Q: What does the study of doping limits (r²SCAN, against HSE06's band edges) give for hexagonal CsSb4O6I [P6/mmm]?
A: The n-type dopability limit below the conduction-band minimum (CBM) is 0.40 eV.

Q: What does r2SCAN give for La3ThNb8Al16 [I4/mmm]?
A: The bulk modulus K is 109 GPa.

Q: What does r2SCAN give for Li8Cd4InSn2SbTe16 [Pm]?
A: The net magnetization is 0.00 Bohr magnetons per atom.

Task: estimate the learned potential, on a structure that it relaxed and DFT didn't result for the (11-22) surface of Mn5Si3B [P63/mcm] (slab: large).
Answer: ΔE_C* (MLFF energy and relaxation, not DFT-relaxed) 2.37 eV, ΔE_O* (MLFF energy and relaxation, not DFT-relaxed) -0.90 eV and E_ads(C) − E_ads(O) from an MLIP (MLIP-relaxed structure, no DFT relaxation) 3.27 eV

Q: What does RPBE give for the orthorhombic CsRbAg2PdTe3 (100) surface [Pbcm]?
A: The RPBE E_ads(O2, molecular) is -0.47 eV.

Task: estimate the r2SCAN result for tetragonal CuFeSiS4 [I-4].
Answer: D_calc 3.36 g/cm³, energy relative to competing phases 54 meV/atom and cohesive energy per atom 4.15 eV atom⁻¹

Q: What does PBEsol give for monoclinic Ti2Rh3Ga [C2/m]?
A: The bulk modulus K is 214 GPa.

Q: What does r2SCAN give for tetragonal YPa3N4 [P4/nmm]?
A: The modulus of rigidity is 105 GPa and the Young's modulus E is 270 GPa.

Q: What does r2SCAN give for orthorhombic Na2CuBeAl3Si2 [Imm2]?
A: The calculated band gap is 0.00 eV.

Task: estimate the HSE06, as a correction to r²SCAN+rVV10 result for the (011) surface of CsMgSiTe3 [P21/c].
Answer: ionisation potential at the HSE06 level 4.68 eV and electron affinity χ of the lowest-energy surface calculated with HSE06 1.93 eV

Q: What does r2SCAN give for the rhombohedral LiScRh4Ga2 (0001) surface [R-3m]?
A: The specific surface energy is 1.72 J/m^2.

Task: estimate the G0W0@r²SCAN (with r²SCAN's spin-orbit coupling added) result for orthorhombic Zn2As2O7 [Fdd2].
Answer: calculated minimum direct band gap (G0W0+SOC) 5.35 eV and calculated minimum direct gap minus fundamental gap from G0W0 with spin-orbit coupling 0.07 eV

Task: estimate the r²SCAN+rVV10 result for rhombohedral Th4Si3Bi [R-3m].
Answer: ΔHf -0.76 eV atom⁻¹

Q: What does r2SCAN give for Zr3N4 [Pnma]?
A: The bulk modulus K is 217 GPa.
Experiment gives Zr3N4 (cubic (c-Zr3N4), I-43d) a bulk modulus of 219 GPa.

Q: What does r²SCAN+rVV10 give for monoclinic Cs6GaAl3As2Se6 [P2_1]?
A: The ΔHf is -1.18 eV atom⁻¹.

Q: What does r2SCAN give for orthorhombic Cs2RbTeF [Imma]?
A: The V/N is 37.9 Å3/atom.